DFT results

According to r2SCAN+SOC, hole-type charge carriers in bowieite (Rh<sub>2</sub>S<sub>3</sub>) (remark: The undoped crystal's own electrons and holes change the coefficient by 10 μV/K or more up to 10¹⁹ per cm³ at 600 K and up to 10²⁰ at 900 K, and the second set's often at heavier doping and lower temperature too. Those values hang on the gap, and on giving electrons and holes the same relaxation time. r2SCAN usually makes a gap too narrow. HSE06 gives these bands a gap of 1.15 eV) has a maximum PF/τ at 300 K with a Seebeck coefficient of at least 100 μV/K in magnitude of 3.7 ×10¹⁰ W/(m K² s).
According to HSE06+SOC, mobile electrons in PbAlO(BO<sub>3</sub>) [Pnma] has a maximum PF/τ at 300 K of 16 ×10¹⁰ W/(m K² s), a maximum PF/τ at 600 K of 30 ×10¹⁰ W/(m K² s) and a maximum PF/τ at 900 K of 41 ×10¹⁰ W/(m K² s).
According to r2SCAN+SOC, mobile electrons in Cu<sub>3</sub>PSe<sub>3</sub>S [Cm] (remark: The undoped crystal's own electrons and holes change the coefficient by 10 μV/K or more up to 10¹⁸ per cm³ at 600 K and up to 10¹⁹ at 900 K, and the second set's often at heavier doping and lower temperature too. Those values hang on the gap, and on giving electrons and holes the same relaxation time. r2SCAN usually makes a gap too narrow. HSE06 gives these bands a gap of 1.10 eV) has a maximum PF/τ at 300 K of 5.1 ×10¹⁰ W/(m K² s), a maximum PF/τ at 600 K of 19 ×10¹⁰ W/(m K² s) and a maximum PF/τ at 900 K of 36 ×10¹⁰ W/(m K² s).
At the r2SCAN+SOC level, hole-type charge carriers in Y<sub>2</sub>GeNbN<sub>5</sub> [Cmc2<sub>1</sub>] (remark: The undoped crystal's own electrons and holes change the coefficient by 10 μV/K or more up to 10¹⁸ per cm³ at 600 K and up to 10¹⁹ at 900 K, and the second set's often at heavier doping and lower temperature too. Those values, of which some even have their sign reversed, hang on the gap, and on giving electrons and holes the same relaxation time. r2SCAN usually makes a gap too narrow. HSE06 gives these bands a gap of 1.09 eV) shows a maximum PF/τ at 300 K with a Seebeck coefficient of at least 100 μV/K in magnitude of 4.3 ×10¹⁰ W/(m K² s).